Q: What does r²SCAN+D4 give for monoclinic C2H6Te2 (C2/c)?
A: The compression modulus is 9 GPa.

Q: What does r²SCAN+DMFT at 600 K with a fixed double counting, paramagnetic give for orthorhombic La4NiRh3 (Pmm2)?
A: The Eg (DMFT, paramagnetic) is 0.0 eV, the DMFT mass enhancement 1/Z is 1.05, the maximum root-mean-square z component of the instantaneous local moment in DMFT is 1.14 Bohr magnetons and the DMFT long-time local moment along one axis in the paramagnetic state, maximum over sites is 0.03 Bohr magnetons.

Q: What does r²SCAN give for LiFe3Ni12 (Im-3m)?
A: The shear elastic modulus is 99 GPa and the Young's modulus is 254 GPa.

Task: estimate the r²SCAN result for orthorhombic Zr3S (Cmcm).
Answer: E_form -0.91 eV per atom

Q: What does r²SCAN+U give for HfTiO4 (P-1)?
A: The V/N is 10.9 Å^3/atom.

Q: What does r²SCAN give for C15 CaNi2 (Fd-3m)?
A: The negative of the reaction energy (−ΔEr) with solid S is 4.76 eV per S atom and the relative mass increase Δm/m0 for the first S uptake step is 4.7 %.

Q: What does r²SCAN+U give for monoclinic trivanadium heptoxide (V3O7) (C2/c) (remark: the magnetic order is undecided)?
A: The magnetization M is 0.10 μB/atom.

Q: What does r²SCAN give for Ca3ScAl8 (R3m)?
A: The V/N is 20.3 Å^3/atom.